compound	case	theory	remark	initial-state In 1s binding-energy shift (relative to its element's mean in the defect-free film) [eV]	initial-state In 1s binding-energy shift (relative to the same atom without the defect) [eV]
amorphous In-Ga-Zn-O (In:Ga:Zn = 2:1:2)	In atom (bonded to 6 O; to 5 O without the defect; 2.50 Å from the defect) at interstitial H (charge -1; as a hydroxyl; nearest metals Zn at 2.3 Å, In at 2.5 Å, Zn at 2.5 Å, In at 2.6 Å and Ga at 2.7 Å)	r²SCAN	not checked against measurements; a learned potential made the glass; it may ionize in a larger cell; metals trap two of the electrons, and in HSE06 such forms are almost never as stable as charge +1; includes a lasting rearrangement of the glass; without the cell's charged background, about 0.2 eV higher per unit of positive charge; with the core hole its sign may differ	0.31	0.12
low-density amorphous InGaZnO<sub>4</sub> (5.24 g/cm³)	In atom (bonded to 6 O; 2.82 Å from the defect) at interstitial H (charge -1; as a hydroxyl; nearest metals Ga at 2.5 Å, In at 2.6 Å, In at 2.8 Å, In at 2.8 Å and In at 3.1 Å)	r²SCAN	not checked against measurements; a learned potential made the glass; metals trap two of the electrons, and in HSE06 such forms are almost never as stable as charge +1; without the cell's charged background, about 0.2 eV higher per unit of positive charge; with the core hole its sign may differ	-0.38	0.02
amorphous InZnO_x (In/Zn = 2/1)	In atom (with a share of the trapped electrons; neighbours O at 2.12, 2.24, 2.31 and 2.32 Å; nearest metal In at 3.04 Å; 1.41 Å from the defect) at an O vacancy (charge 0; the missing O was bonded to 3 In; nearest metals In at 1.4 Å, In at 2.1 Å, In at 2.4 Å, In at 3.3 Å and In at 3.3 Å)	r²SCAN	not checked against measurements; a learned potential made the glass; with the core hole its sign may differ	0.66	0.54
In<sub>2</sub>O<sub>3</sub> (amorphous)	In atom (bonded to 6 O; 3.54 Å from the defect) at interstitial H (charge +1; as a hydroxyl; nearest metals In at 2.6 Å, In at 2.6 Å, In at 2.6 Å, In at 3.1 Å and In at 3.5 Å)	r²SCAN	not checked against measurements; a learned potential made the glass; without the cell's charged background, about 0.2 eV higher per unit of positive charge; with the core hole its sign may differ	-0.18	-0.01